DFT results

Compound; Symmetry; System; Functional; Remark; Result
bare (-111) surface of monoclinic HfO2; -; "band of the antisymmetric Hf-O stretch of O bonded to three Hf and Mo (mixed with the Hf-F stretch of F bonded to Hf and Mo; one mode per cell) at the reacting site after the step MoF6 → MoF5* + F*, A_cell = 1.3 nm²"; r2SCAN+rVV10; "other bonds also changed, which the equation doesn't show; the product may have lower forms; less sure, as it couples to atoms that were held"; share of the named motion in the band 67 %
(100) surface of LiF; -; ligand transfer F* + B(CH3)3 → CH3* + BF(CH3)2, which hands CH3 to a top Li atom (originally bonded to 5 F), A = 1.18 nm² per surface cell; rev-vdW-DF2//r2SCAN+rVV10; "not checked against measurements; the ligand ends on another atom"; reaction energy (from the separated reactants to the separated products) 2.00 eV
niobium diboride; P6/mmm, no. 191; Cl bound to the B vacancy, Cl coordinated by 1 B; DFT (r2SCAN); "not checked against measurements; the real crystal is probably full of vacancies, unlike this ideal one; the small cell strains the interstitial, raising its energy"; "binding energy of interstitial Cl to the vacancy (positive if they attract, without zero-point energy) 3.36 eV; binding energy of interstitial Cl to the vacancy (positive if they attract, with zero-point energy) 3.39 eV"
low-density a-InGaZnO4 model with ρ = 4.75 g·cm⁻³; -; "metal with a share of the trapped electrons at interstitial H (charge -1; with two electrons trapped on metals)"; LAK on r2SCAN geometries; "such values missed their lab check; a learned potential made the glass; some sites may ionize in a larger cell; some sites aren't minima in HSE06; some sites include a lasting rearrangement of the glass; most sites are probably less stable than at charge +1"; "size of the quadrupole coupling C_Q of ⁶⁷Zn (mean over 8 sites where that is Zn) 28.1 MHz; size of the quadrupole coupling C_Q of ⁶⁷Zn (lowest of 8 sites where that is Zn) 17.0 MHz; size of the quadrupole coupling C_Q of ⁶⁷Zn (highest of 8 sites where that is Zn) 42.6 MHz; scatter (1σ) of the size of the quadrupole coupling C_Q of ⁶⁷Zn (over 8 sites where that is Zn) 9.3 MHz"
an As vacancy near the interface of Al2O3 on As-terminated GaAs(001); -; 3.6 Å into the GaAs from interface 1, the upper As-terminated (001) face of GaAs against Al2O3, at a site bonded to 4 Ga; TASK; "one site in one model; a metastable level in HSE06; the defect moves or rebonds away from this site; not converged with the cell's size; the same calculation in HSE06 missed its lab check"; "transition level above valence band of GaAs (0/-1) 0.51 eV; transition level above valence band of GaAs (-1/-2) 0.94 eV; transition level above valence band of GaAs (-2/-3) 1.05 eV"
germanium-I; -; substitutional Hg dopant, most stable configuration of each charge state; DD-r2SCAN; the spin is unsure; "lowest principal value of the elastic dipole (positive if it expands the crystal) (charge 0) 2.1 eV; middle principal value of the elastic dipole (positive if it expands the crystal) (charge 0) 2.1 eV; highest principal value of the elastic dipole (positive if it expands the crystal) (charge 0) 9.9 eV"
reaction Ir(MeCp)* + O* → Ir(cyclo[C(CH2)CHCHCHCH])* + OH* on Ir(100); -; -; harmonic transition-state theory on r2SCAN+rVV10//rev-vdW-DF2; the same calculation in rev-vdW-DF2 missed its lab check on barriers; "log10 of the forward rate constant in s⁻¹ (200 °C, per site at unit coverages) 2.3; log10 of the forward rate constant in s⁻¹ (300 °C, per site at unit coverages) 4.1; log10 of the forward rate constant in s⁻¹ (400 °C, per site at unit coverages) 5.3"
aqueous [Cu(H2PO2)(H2O)2] complex; -; "distorted T-shaped, singlet, ligand bound by 1 O; ligand, in any protonation state: hypophosphite"; ωB97M-V/SMD//B3LYP-D4 with no outer waters; -; "HOMO energy -8.658 eV; LUMO energy (may be a diffuse state) 0.614 eV; continuum solvation energy -93.4 kJ/mol; dipole moment 9.10 D"
MgZnSe2; P-4m2, no. 115; B interstitial, chemically ordered alloy, growth conditions giving the lowest formation energy, Δμ(B) = 0 eV with respect to elemental B; r2SCAN+rVV10 with HSE06 band edges; "a lower state may be missing; not checked against measurements"; "formation energy with Fermi level at valence band top (charge +3) 0.22 eV; formation energy with Fermi level at valence band top (charge +2) 1.80 eV; formation energy with Fermi level at valence band top (charge +1) 2.26 eV; formation energy with Fermi level at valence band top (charge 0) 4.32 eV; formation energy with Fermi level at valence band top (charge -1) 6.72 eV; formation energy with Fermi level at valence band top (charge -2) 10.17 eV"
monoclinic HfO2(010) between Mo(110) electrodes; -; "O atom (bonded to 2 Hf at 2.08 to 2.10 Å and 2 Mo at 2.15 to 2.23 Å; 2.9 Å from the defect's centre; 1.8 Å into the monoclinic HfO2(010) from the electrode's outer plane) at N on O's site (1.4 Å outside the electrode's outer plane) in a stack"; r2SCAN ΔSCF; "atoms' shifts narrowly missed their lab check; one small model of the interface; the oxide's binding energies are probably too high"; core-level O 1s binding energy (from the Fermi level, calibrated to one measured line) 530.86 eV
F-terminated α-cristobalite SiO2(101) (4.9 F/nm²); -; "surface F atom (bonded to Si, and to Zr of the adsorbate; 0.5 Å below the adsorbate-free surface's top heavy atom) beside intact adsorbed Zr(NMe2)4, coverage 0.61 × 10¹⁴ cm⁻²"; r2SCAN on r2SCAN+rVV10 geometries; at best metastable, as a reacted form is lower; "Bader charge of F (ground state) -0.85 e; Bader charge of F (with the core hole, counting its charge) -0.07 e"
wurtzite gallium(III) nitride; -; In-N pair (In(Ga)–N(i)), net magnetization 2 μB (q = +1), 1 μB (q = 0), metastable geometry for q = 0; DFT (r2SCAN); the pair isn't bound at some charges; "mass-weighted displacement ΔQ between the charge states (+1/0) 3.99 amu^½ Å; largest displacement of an atom between the charge states (+1/0) 0.55 Å"
non-crystalline In-Zn oxide of metal composition In:Zn = 5:1; -; "O atom (bonded to 2 In and 2 Zn; 2.89 Å from the defect) at an O vacancy holding one H (charge +1; as H on metal; the missing O was bonded to 3 In; nearest metals In at 2.0 Å, In at 2.3 Å, In at 2.3 Å, Zn at 3.0 Å and In at 3.4 Å)"; DFT (r2SCAN); "not checked against measurements; a learned potential made the glass; without the cell's charged background, about 0.2 eV higher per unit of positive charge; with the core hole its sign may differ"; "initial-state O 1s binding-energy shift (relative to its element's mean in the defect-free film) -0.06 eV; initial-state O 1s binding-energy shift (relative to the same atom without the defect) 0.12 eV"
Ge dangling bond (backed by two Ge and one Si) with added NH2 near the interface of SiO2 on relaxed Si0.25Ge0.75(001); -; z = 0.5 Å into Si0.25Ge0.75, with z = 0 at interface 2; DFT (r2SCAN); "one site in one model; the site was built around H, so may be tight; a lower structure may be missing; not checked against measurements"; "passivation reaction energy (negative if exothermic) exchanging atoms with N2 molecules and H2 molecules (Fermi level at mid-gap of Si0.25Ge0.75) -1.05 eV; passivation reaction energy (negative if exothermic) from NH3, releasing 1/2 H2 (Fermi level at mid-gap of Si0.25Ge0.75) -0.06 eV"
amorphous ZrSiO4; -; reaction Zr-O + NH3 → Zr-NH2 + H-O of one molecule with one Zr-O bond, at one 1.93 Å bond picked for a low transition state and for a low product, with the attacked Zr bonded to 7 O, and the leaving O to 2 Zr at an angle of 116° to the bond; r2SCAN+rVV10; "this method missed its lab check on reaction energies; a learned potential made the glass; other bonds change too; the search is unsure in glasses with a metal; the attacked bond doesn't fully break"; reaction energy (from the free gas and the empty glass, negative if favourable) -0.77 eV
hydroxylated α-Al2O3(0001) surface bearing 15.3 bridging OH per nm²; -; reaction O-H* + B(OiPr)3 → O-B(OiPr)2* + iPrOH (first ligand exchange), lateral cell size 1.37 nm²; HSE06-D3(BJ)//r2SCAN+rVV10; "r2SCAN+rVV10 missed its lab check on barriers; a higher saddle may lie on the way; a lower path may exist"; "activation barrier (from the adsorbed state) 1.40 eV; transition-state energy (relative to the separated reactants) 0.39 eV; reverse barrier (from the adsorbed products) 1.33 eV; overall barrier (largest rise from any state to a later one, desorption included) 1.40 eV"
glassy CaMgSi2O6; -; reaction Si-O + HF → Si-F + H-O of one molecule with one Si-O bond, for a representative 1.67 Å bond between the Si under attack (bound to 4 O) and the leaving-group O (bound to 2 Si and 1 Ca, at 88° and 111° to the bond); r2SCAN+rVV10; "a learned potential made the glass; other bonds change too; rough, as the saddle's unstable mode wasn't resolved"; zero-point correction to the transition-state energy (relative to the free gas and the empty glass) 0.08 eV
clean Ag(111); -; ordered monolayer of the amine C4H11N (R-NH2 → RNH2*, R = butyl), 4.63 molecules per square nanometre, with 1 in the computational cell; rev-vdW-DF2; this kind of calculation missed its lab check; monolayer thickness (from the uncoated surface's top atom to the molecules', not counting H) 6.8 Å
clean Cu2O(111); -; "C atom (bonded to 3 H and N; one of 4 alike) of intact adsorbed SiMe2(NMe2)2, coverage 0.81 × 10¹⁴ cm⁻²"; r2SCAN ΔSCF on r2SCAN+rVV10 geometries; "not checked against measurements; another termination may be more stable; the surface is metastable, as it has a lower form"; "core-level C 1s binding-energy shift (relative to C bonded to 3 H and N in gaseous SiMe2(NMe2)2) -0.16 eV; initial-state part of the C 1s shift (relative to C bonded to 3 H and N in gaseous SiMe2(NMe2)2) 1.41 eV; final-state (screening) part of the C 1s shift (relative to C bonded to 3 H and N in gaseous SiMe2(NMe2)2) -1.57 eV"
gas-phase ligand-exchange reaction BHBr2 + SiH4 → BH2Br + SiH3Br; -; -; ωB97M-V//ωB97X-D3(BJ); not checked against measurements; "reaction enthalpy at 298 K -7.5 kJ/mol; Gibbs energy of reaction at 100 °C and 1 bar -12.2 kJ/mol; Gibbs energy of reaction at 200 °C and 1 bar -13.5 kJ/mol; Gibbs energy of reaction at 300 °C and 1 bar -14.8 kJ/mol; Gibbs energy of reaction at 400 °C and 1 bar -16.1 kJ/mol"
amorphous In-Ga-Zn oxide (In:Ga:Zn = 1:4:1); -; O atom (bonded to 1 In and 2 Ga at 1.83 to 2.27 Å), defect-free, quenched sample 5; LAK on r2SCAN geometries; "such values missed their lab check; a learned potential made the glass"; quadrupole coupling C_Q of ¹⁷O 5.02 MHz
cleavage of Si2H6* into SiH3SiH2* + H* on a TaSi2(10-12) slab terminated by Si and pre-covered by 7.9 CH3 per nm²; -; lateral cell area: 1.53 nm²; optB88-vdW//rev-vdW-DF2; "not checked against measurements; the surface itself rearranges; an adsorbed state may be short-lived; it may split as it lands; the layer rearranges into a higher form than its reference, and a lower one may exist; the layer has a lower arrangement that the search missed"; reaction energy (each species adsorbed separately) -0.98 eV
amorphous indium gallium zinc oxide with an atomic ratio of In:Ga:Zn = 3:1:1; -; O atom (neighbours Zn at 1.96 Å (which has 3 O), Ga at 1.97 Å (5 O), In at 2.26 Å (6 O), In at 2.28 Å (5 O)), melt-quench model no. 8, without defects, 1 eV smearing, energy calibration from the experimental ZnO peak position; LAK with a full core hole on r2SCAN geometries; "such values missed their lab check; a learned potential made the glass"; "onset of the O K-edge absorption (where the cross-section reaches 0.25 Mb) 531.91 eV; centroid of the O K-edge absorption (over 528 to 548 eV) 538.42 eV; peak energy of the O K-edge absorption (1st of 2 peaks) 533.7 eV; peak energy of the O K-edge absorption (2nd of 2 peaks) 539.3 eV"
hydroxylated monoclinic ZrO2(-111), with 4.5 bridging OH per nm²; -; "C atom (bonded to 3 H and Al; C-Al 1.99 Å) of intact adsorbed AlMe2(OiPr), coverage 0.75 per nm²"; HSE06 ΔSCF on r2SCAN+rVV10 geometries; "not checked against measurements; a bond of the surface opens"; core-level C 1s binding-energy shift (relative to C bonded to 3 H and Al in gaseous AlMe2(OiPr)) -1.47 eV